formula	space group	theory	bulk modulus [GPa]	lab value
Mg2Pd3In3	R-3m	r²SCAN	90	-
alpha-cristobalite SiO2	-	r²SCAN	15	bulk modulus = 16.4 GPa (α-cristobalite, 298 K, adiabatic)
orthorhombic Y3GaO	Cmcm, orthorhombic	r²SCAN	86	-
monoclinic Y3Cu2Ge4	C2/m, monoclinic	r²SCAN	94	-
monoclinic Mn6AlGe	C2/m, monoclinic	r²SCAN	76	-
La4Co2Sn5	C2/m	r²SCAN	61	-
zinc-blende CuBr	-	r²SCAN	50	bulk modulus = 38.7 GPa
hexagonal HfTiN2	P63/mmc, hexagonal	r²SCAN	266	-
orthorhombic Y3HfAs4	Cmmm, orthorhombic	r²SCAN	94	-
CuC2S2O6F6	P-1	r²SCAN+U+rVV10	21	-
tetragonal Na2HgSiO4	I-42m, tetragonal	r²SCAN	82	-
monoclinic Cs4P2Se9	C2/c, monoclinic	r²SCAN+rVV10	15	-